r²SCAN gives a neutral Y vacancy in YScAl2N4 (P2/m, #10) (32-atom cell, from the pure elements) a formation energy of 8.2 eV.
optB88-vdW predicts that substitutional I on the Se site (site 1 of 3) in ordered PtSSe0.6Te0.4 (P3m1, #156) (1 in 9) has a substitution energy of 0.4 eV.
GGA-PBEsol predicts that a (0001) slab of Pt3Pd2Zn4 (P-3m1, #164) (8.0 Å film) (remark: doubtful) has a density of states within about 0.2 eV of the Fermi level of 0.285 states/eV per atom.
GGA-PBEsol gives a neutral Au vacancy in Pd5Au2Ag (Pbam, #55) (32-atom cell) a density of states within about 0.4 eV of the Fermi level of 1.118 states/eV per atom.
AM05 gives a neutral Pt-on-Sc antisite in ScPt3Al2 (P63/mmc) (48-atom cell) a density of states within about 0.4 eV of the Fermi level of 0.321 states/eV per atom.
HSE predicts that substitutional As on the Co site in Mn2CoAl (F-43m, #216) (1 in 8) has a computed gap between filled and empty levels of 0.043 eV.
GGA-PBEsol predicts that a neutral Ge-on-P antisite defect in NaGeP (P63mc, #186) (24-atom cell, from the pure elements) (remark: doubtful) has a formation energy of 1.1 eV.
HSE gives a neutral Ag vacancy in Ag6TeO8 (R-3, #148) (30-atom cell, from the pure elements) (remark: doubtful: it includes the strain energy of another functional's geometry) a formation energy of 0.5 eV.
HSE predicts that a neutral Zn-on-Te antisite defect in Cu2ZnGeS2Te2 (Fmm2, #42) (32-atom cell, from the pure elements) (remark: doubtful: it includes the strain energy of another functional's geometry) has a formation energy of 1.6 eV.
r²SCAN gives Ti3Ir2Zn3 (P-62m, #189) a density of states within about 0.4 eV of the Fermi level of 0.586 states/eV per atom.
PET-MAD-S 1.6+D3(BJ) (machine-learned potential) predicts that YInSe2S (Cm, #8) has a shear modulus (Hill average) of 17.75 GPa, a Young's modulus (Hill average) of 45.76 GPa, a highest zone-centre vibration of the computed cell of 358.9 cm⁻¹, an energy of mixing from YInSe3 and YInS3 in the P3m1 structure of 16.34 meV/atom and a Poisson's ratio (Hill average) of 0.289.
vdW-DF-C09 gives Ca4PtAu (P4/mmm, #123) (remark: without LO-TO splitting) a highest zone-center phonon of 221 cm-1.
r²SCAN predicts that a (111) slab of WIr3 (Pm-3m, #221) (4.5 Å film) has a work function of 5.3 eV.
GGA-PBEsol predicts that Y2MnAsO8 (I-4m2, #119) has a magnetic moment of 0.2 μB/atom.
r²SCAN gives substitutional Sb on the Si site (next to 3 Co, 5 Hf and 1 Si) in Hf3CoSi3 (C2/m, #12) (5.56% Sb) a lattice constant a of 9.780 Å, a lattice constant b of 3.841 Å, a lattice constant c of 12.75 Å, a mean distance from the doped site to its 9 nearest neighbours of 2.720 Å and a change in volume per atom of 1.601 %.
DFT-LDA gives the (110) surface of LiLuNiGe (F-43m) (8.7 Å film) a work function of 2.7 eV.
HLE17 predicts that the (10-11) surface of Ir2CuAl4 (R-3m) (10.8 Å film) has a density of states within about 0.2 eV of the Fermi level of 0.368 states/eV per atom.
SG4 predicts that a (001) film of Sr2NF (about 13 Å thick, with H for the outermost F) has a computed band gap of 1.3 eV.
r2SCAN+SOC predicts that Ti2Nb3Ta2C7 (Cm) has a density of states within about 0.4 eV of the Fermi level of 0.320 states/eV per atom.
r²SCAN predicts that a neutral Ca-on-Ag antisite defect (site 1 of 3) in SrCa2Ag9 (C2/m, #12) (36-atom cell) has a density of states within about 0.4 eV of the Fermi level of 0.424 states/eV per atom.
r2SCAN-L gives an atomically thin sheet of SnZnSeTe (P63mc, #186) (1 layer) (remark: doubtful) an ionization potential of 6.1 eV.
DFT-LDA predicts that a (10-10)-oriented film of CrIr5 (about 12 Å thick ({11-20} on the underlying hexagonal axes), with Rh for the outermost Ir) has a density of states within about 0.2 eV of the Fermi level of 1.200 states/eV per atom.
GGA-PBEsol predicts that a neutral Te self-interstitial in ordered Cd0.2Zn0.8Te (Cm, #8) (30-atom cell, from the pure elements) has a formation energy of 2.2 eV.
MACE-MPA-0 (machine-learned potential) gives substitutional Hg on the Ga site in Ta2Fe3Ga (P63/mmc, #194) (1 in 6) a substitution energy of 2.6 eV.
GGA-PBEsol predicts that Rb2K2Mg4BiSb3 (I4mm, #107) has a shear modulus (Hill average) of 13.91 GPa, a Young's modulus (Hill average) of 34.53 GPa, a highest zone-centre vibration of the computed cell of 261.6 cm⁻¹, an energy of mixing from RbKMg2Bi2 and RbKMg2Sb2 in the P4mm structure of 0.691 meV/atom, a Poisson's ratio (Hill average) of 0.241 and a longitudinal speed of sound in a polycrystal of 3.240 km/s.
HSE gives a neutral Te vacancy in La5Si2Te (Fmmm) (32-atom cell, from the pure elements) (remark: doubtful: it includes the strain energy of another functional's geometry) a formation energy of 4.0 eV.
GGA-PBEsol gives substitutional Ge on the Ga site in YPdGa2 (Cmcm, #63) (1 in 16) a substitution energy of -0.1 eV.
GGA-PBEsol predicts that CaCd3Zn2N2As2 (Pm) has a volume of 18 Å³/atom.
MACE-MPA-0 (machine-learned potential) predicts that a neutral O vacancy (site 12 of 12) in CdGa5Al5O16 (Cm) (27-atom cell, from the pure elements) has a formation energy of 4.8 eV.
optPBE-vdW predicts that YLu3Si4 (Cm, #8) has a density of states within about 0.4 eV of the Fermi level of 0.491 states/eV per atom and an energy of mixing from YSi and LuSi in the Cmcm structure of 5.039 meV/atom.
Measurements on undoped CaF2 (fluorite, Fm-3m) find a band gap of 12.0 eV. DFT-LDA gives substitutional Ba on the Ca site in α-CaF2 (12.5% Ba) a computed widest gap near the Fermi level of 6.579 eV and a computed gap between filled and empty levels of 6.579 eV.
r2SCAN+rVV10 predicts that a neutral O self-interstitial in ZnMnAsO (P4/nmm, #129) (32-atom cell) (remark: doubtful) has a net spin moment of the cell of 1.223 μB.